Simulation summary

| Formula | Space group | Theory | Result |
|---|---|---|---|
| Ca4AgGa3 | Pmm2 | r2SCAN | distance between the nearest silver and gallium atoms 2.66 Å; nearest-neighbour spacing d(Ga–Ga) 2.70 Å; distance between the nearest calcium and gallium atoms 3.15 Å; distance between the nearest calcium and silver atoms 3.18 Å |
| Na2CaLaF8 | #47 | r2SCAN | distance between the nearest calcium and fluorine atoms 2.34 Å; distance between the nearest lanthanum and fluorine atoms 2.41 Å; distance between the nearest sodium and fluorine atoms 2.41 Å |
| Rb4PaF10 | #12 | r2SCAN | nearest-neighbour spacing d(F–F) 2.00 Å; distance between the nearest protactinium and fluorine atoms 2.21 Å; distance between the nearest rubidium and fluorine atoms 2.73 Å |
| Sc3Ag2Zn | #164 | r2SCAN | distance between the nearest scandium and silver atoms 2.90 Å; distance between the nearest scandium and zinc atoms 2.90 Å |
| HfZr5In3 | #193 | r2SCAN | distance between the nearest zirconium and indium atoms 2.91 Å; nearest-neighbour spacing d(Hf–Hf) 3.02 Å; nearest-neighbour spacing d(Zr–Zr) 3.02 Å |
| LiMnAlF6 | P-31c | r²SCAN+U | distance between the nearest aluminum and fluorine atoms 1.81 Å; distance between the nearest lithium and fluorine atoms 1.98 Å; distance between the nearest manganese and fluorine atoms 2.14 Å |
| SrCa2Zn2 | #127 | r2SCAN | nearest-neighbour spacing d(Zn–Zn) 2.57 Å; distance between the nearest calcium and zinc atoms 3.26 Å; distance between the nearest strontium and zinc atoms 3.28 Å |
| BaAu10In2 | #69 | r2SCAN | nearest-neighbour spacing d(Au–Au) 2.77 Å; distance between the nearest gold and indium atoms 2.88 Å; distance between the nearest barium and gold atoms 3.35 Å |
| Hf2CrAl3 | #166 | r2SCAN | distance between the nearest chromium and aluminum atoms 2.61 Å; distance between the nearest hafnium and aluminum atoms 3.02 Å |
| NaSnP | #156 | r²SCAN+rVV10 | distance between the nearest tin and phosphorus atoms 2.60 Å; distance between the nearest sodium and phosphorus atoms 2.93 Å |
| MnCr2RuO8 | #65 | r²SCAN+U | distance between the nearest chromium and oxygen atoms 1.90 Å; distance between the nearest manganese and oxygen atoms 1.90 Å; distance between the nearest ruthenium and oxygen atoms 1.92 Å |
| monoclinic Ga2S3 | #9 | r2SCAN | distance between the nearest gallium and sulfur atoms 2.20 Å |
| RbAgScCl6 | #5 | r²SCAN+rVV10 | distance between the nearest scandium and chlorine atoms 2.41 Å; distance between the nearest silver and chlorine atoms 2.46 Å; distance between the nearest rubidium and chlorine atoms 3.22 Å |
| PdCu2Ga3 | #26 | r2SCAN | distance between the nearest copper and gallium atoms 2.46 Å; distance between the nearest palladium and gallium atoms 2.59 Å |
| PdC10N2H8Cl4 | #2 | r²SCAN+rVV10 | distance between the nearest hydrogen and carbon atoms 1.08 Å; distance between the nearest nitrogen and carbon atoms 1.34 Å; nearest-neighbour spacing d(C–C) 1.38 Å; distance between the nearest carbon and chlorine atoms 1.73 Å; distance between the nearest nitrogen and palladium atoms 2.01 Å; distance between the nearest palladium and chlorine atoms 2.32 Å |
| RuAgSn4 | #140 | r2SCAN | distance between the nearest ruthenium and tin atoms 2.82 Å; distance between the nearest ruthenium and silver atoms 2.86 Å |
| La3AgAl3Ge2 | #189 | r2SCAN | distance between the nearest silver and aluminum atoms 2.80 Å; distance between the nearest aluminum and germanium atoms 2.92 Å; distance between the nearest lanthanum and silver atoms 3.05 Å |
| Sc2BiS | #166 | r2SCAN | distance between the nearest scandium and sulfur atoms 2.65 Å; distance between the nearest scandium and bismuth atoms 2.96 Å |
| Mg3CuAl3Ge2 | #189 | r2SCAN | distance between the nearest copper and aluminum atoms 2.56 Å; distance between the nearest aluminum and germanium atoms 2.60 Å; distance between the nearest magnesium and copper atoms 2.68 Å |
| BaLa2In2Se7 | Pbam | r²SCAN+rVV10 | distance between the nearest indium and selenium atoms 2.58 Å; distance between the nearest lanthanum and selenium atoms 3.01 Å; distance between the nearest barium and selenium atoms 3.42 Å |
| Hf2V4Ga3N3 | #15 | r2SCAN | distance between the nearest vanadium and nitrogen atoms 2.01 Å; distance between the nearest hafnium and nitrogen atoms 2.19 Å; nearest-neighbour spacing d(Ga–Ga) 2.67 Å |
| TlSbH2F8 | #12 | r²SCAN+rVV10 | distance between the nearest hydrogen and fluorine atoms 0.95 Å; distance between the nearest antimony and fluorine atoms 1.89 Å; distance between the nearest thallium and fluorine atoms 2.85 Å |
| Sr2HgBiAs | #11 | r²SCAN+rVV10 | distance between the nearest mercury and arsenic atoms 2.55 Å; distance between the nearest mercury and bismuth atoms 2.89 Å; distance between the nearest strontium and arsenic atoms 3.00 Å |
| Ce5YP6 | #12 | r2SCAN | distance between the nearest yttrium and phosphorus atoms 2.90 Å; distance between the nearest cerium and phosphorus atoms 2.94 Å |
| Rb3BaMn2F9 | #164 | r²SCAN+U | distance between the nearest manganese and fluorine atoms 2.08 Å; distance between the nearest barium and fluorine atoms 2.53 Å; distance between the nearest rubidium and fluorine atoms 2.87 Å |
| Mn7BO12 | #142 | r²SCAN+U | distance between the nearest boron and oxygen atoms 1.49 Å; distance between the nearest manganese and oxygen atoms 1.85 Å |
| TbGaTeO6 | P312 | r2SCAN | distance between the nearest tellurium and oxygen atoms 1.93 Å; distance between the nearest gallium and oxygen atoms 1.98 Å; distance between the nearest terbium and oxygen atoms 2.31 Å |
| Rb3Ag(PO4)2 | #2 | r2SCAN | distance between the nearest phosphorus and oxygen atoms 1.51 Å; distance between the nearest silver and oxygen atoms 2.01 Å; distance between the nearest rubidium and oxygen atoms 2.78 Å |
| BaPd8P2 | #12 | r2SCAN | distance between the nearest palladium and phosphorus atoms 2.26 Å; distance between the nearest barium and palladium atoms 3.26 Å |
| In2HfF6 | #164 | r²SCAN+rVV10 | distance between the nearest hafnium and fluorine atoms 2.01 Å; distance between the nearest indium and fluorine atoms 2.49 Å |
| Rb2Np3HfO12 | #166 | r²SCAN+U | distance between the nearest neptunium and oxygen atoms 1.98 Å; distance between the nearest hafnium and oxygen atoms 2.07 Å; distance between the nearest rubidium and oxygen atoms 3.36 Å |
| Ag3Co(NH3)2(CN)6 | C2/c | r²SCAN+rVV10 | distance between the nearest nitrogen and hydrogen atoms 1.02 Å; distance between the nearest carbon and nitrogen atoms 1.16 Å; distance between the nearest cobalt and carbon atoms 1.86 Å; distance between the nearest silver and nitrogen atoms 2.11 Å |